Computed values

## Si3H8* ⟶ SiH3SiH2SiH2* + H* on a 8.8 nm⁻² Cl-precovered, Si-terminated RhSi(011) surface (MnP type, b < a < c), simulation cell of 1.58 nm² in the surface plane
optB88-vdW//rev-vdW-DF2 results
remark: the same calculation in rev-vdW-DF2 missed its lab check on clean surfaces' barriers; the barrier may be too low, as DFT didn't follow the whole path
Ea from the adsorbed reactant: 0.05 eV
activation energy of the reverse reaction from the separately adsorbed products: 1.25 eV
apparent activation energy relative to the gas-phase reactant: -0.51 eV

## hydroxylated m-HfO2(001) (7.6 μ-OH per nm²), band of the O-H stretch of hydrogen-bonded OH bonded to two Hf (4 modes per cell), lateral cell size 1.1 nm²
HSE06-D3(BJ) results
avg. bond length (stretching bonds): 0.974 angstrom

## unmodified nickel (111), ordered monolayer of the phosphonic acid C12H27O3P (R-PO(OH)2 → RPO3* + H2, R = dodecyl), molecules packed at 4.81 per nm², 1 to a cell
optB88-vdW on rev-vdW-DF2 geometries results
remark: this kind of calculation missed its lab check; such changes were mostly too negative; noisy by about 0.05 eV
change in work function after coating (Δφ): -1.13 eV

## the reaction SiH4* → SiH3* + H* on Si-terminated tetragonal MoSi2(112) precovered with 4.0 PF3 per nm², 1.24 nm² cell
optB88-vdW//rev-vdW-DF2 results
remark: the same calculation in rev-vdW-DF2 missed its lab check on clean surfaces' barriers; the layer has a lower arrangement that the search missed; the surface itself rearranges; counts from the reactant's rearranged layer; the top may be too high, as its layer is in a higher form than the reactant's; the search may have missed a lower arrangement of the layer
apparent activation energy relative to the gas-phase reactant: 0.56 eV
ΔETS relative to the clean surface (gas-phase reference for both): 0.29 eV

## α-quartz silicon dioxide, N–Li complex (N_O–Li_i), charge +1, spin 1/2, about C1 symmetry, nucleus: Si with 3 O at 1.59 to 1.64 Å, 1 N at 1.72 Å and 1 Li at 2.58 Å, 1.72 Å from the atom with the most spin
r2SCAN on HSE06 geometries results
N↑ − N↓ in the atom's Voronoi cell: 0.002 electrons

## amorphous Ga-Zn oxide (Ga:Zn = 1:5), O atom (bonded to 4 Zn; 2.91 Å from the defect) at an O vacancy (charge 0; the missing O was bonded to 1 Ga and 3 Zn; nearest metals Zn at 1.4 Å, Zn at 1.8 Å, Zn at 1.9 Å, Ga at 3.0 Å and Zn at 3.4 Å)
r2SCAN results
remark: not checked against measurements; a learned potential made the glass; includes a lasting rearrangement of the glass; with the core hole its sign may differ
O 1s binding energy shift without final-state effects, relative to the O average in the defect-free film: -0.40 eV
initial-state contribution to the O 1s binding energy shift, referenced to the same atom with no defect present: 0.04 eV

## cyclo[C(CHC)CHCHCHCH]* on Al-terminated Ni2Al3(10-11)
rev-vdW-DF2 results
net Bader charge of the adsorbate: -3.32 e
work function change upon adsorption at one adsorbate per 1.21 nm²: -0.08 eV
ω_max of the adsorbate (harmonic): 3107 1/cm

## zinc-blende gallium(III) arsenide (F-43m), B interstitial (B_i), defects of charge -1 at 1 × 10²⁰ cm⁻³, no scattering by free electrons or holes
HSE06 (partly with r2SCAN force constants) + T-matrix and Boltzmann transport results
remark: the same calculation in r2SCAN missed its lab check on dopants that give free carriers; the defect's scattering is probably a little low; from a small supercell, whose images affect the defect strongly
reduction in lattice thermal conductivity at 300 K: 64 %
additional thermal resistivity at 300 K: 39 m K/kW